Simulation summary

[mTASK] monoclinic SrSn5Te6 in C2/m, no. 12: hole conductivity effective mass (directional harmonic mean) = 0.075 m_0
[AM05] monoclinic NaC2Se2 in C2/m, no. 12: hole conductivity effective mass (directional harmonic mean) = 0.442 m_0
[WC] hexagonal RbY2InS4 in P-6m2, no. 187: hole conductivity effective mass (directional harmonic mean) = 0.914 m_0
[SCAN+rVV10] rhombohedral LuScIn2N4 in R-3m, no. 166: hole conductivity effective mass (directional harmonic mean) = 0.411 m_0
[DFT-PBEsol] rhombohedral In3Al2P4Sb in R3m, no. 160: hole conductivity effective mass (directional harmonic mean) = 0.213 m_0, isotropic shear modulus μ (Hill approximation) = 33.48 GPa, aggregate Young's modulus Y (VRH) = 86.01 GPa, elastic tensor component C11 = 117.2 GPa, elastic tensor component C12 = 43.77 GPa
[r2SCAN+D3(BJ)-ATM] tetragonal K2CdTiO4 in I-4, no. 82 (remark: doubtful): hole conductivity effective mass (directional harmonic mean) = 6.332 m_0
[DFT-PBEsol] PbCd5S6 in R3: hole conductivity effective mass (directional harmonic mean) = 1.301 m_0, isotropic shear modulus μ (Hill approximation) = 11.55 GPa, aggregate Young's modulus Y (VRH) = 32.21 GPa, elastic tensor component C11 = 72.44 GPa, elastic tensor component C12 = 50.55 GPa
[DFT-r2SCAN] triclinic Cd2MgZn3Te6 in P1, no. 1: hole conductivity effective mass (directional harmonic mean) = 0.258 m_0, maximum phonon frequency at Γ (simulation cell) = 261.1 cm⁻¹, formation energy referenced to the Cc phases of CdZn2Te3 and CdMg2Te3 = 5.831 meV per atom
[r2SCAN+D3(BJ)] monoclinic La4Se3SAt4 in Cm, no. 8: hole conductivity effective mass (directional harmonic mean) = 0.692 m_0, maximum phonon frequency at Γ (simulation cell) = 240.4 cm⁻¹, formation energy referenced to the R-3m phases of LaSAt and LaSeAt = 4.885 meV per atom
[DFT-PBEsol] tetragonal KAlSnO4 in I-4, no. 82 (remark: doubtful): hole conductivity effective mass (directional harmonic mean) = 4.471 m_0
[DFT-r2SCAN] rhombohedral CaSb2HfO6 in R3, no. 146 (remark: doubtful): hole conductivity effective mass (directional harmonic mean) = 2.381 m_0, isotropic shear modulus μ (Hill approximation) = 25.13 GPa, aggregate Young's modulus Y (VRH) = 67.01 GPa, elastic tensor component C11 = 141.1 GPa, elastic tensor component C12 = 80.97 GPa
[AK13] rhombohedral ScInSSe in R3m, no. 160: hole conductivity effective mass (directional harmonic mean) = 0.313 m_0